Simulation summary

compound	space group	method	result
Y2PTe	P63/mmc	r2SCAN+rVV10	distance between the nearest yttrium and phosphorus atoms 2.80 angstrom; distance between the nearest yttrium and tellurium atoms 3.13 angstrom
Ir$_{3}$RuY$_{4}$	P4/mmm	DFT (r2SCAN)	distance between the nearest yttrium and ruthenium atoms 2.94 angstrom; distance between the nearest yttrium and iridium atoms 2.95 angstrom
OsCuTlO$_{5}$	C2/c	DFT (r2SCAN)	distance between the nearest osmium and oxygen atoms 1.84 angstrom; distance between the nearest copper and oxygen atoms 1.89 angstrom; distance between the nearest thallium and oxygen atoms 2.50 angstrom
Ba3Sr2Mg3	Immm	DFT (r2SCAN)	distance between the nearest strontium and magnesium atoms 3.63 angstrom; distance between the nearest barium and magnesium atoms 3.77 angstrom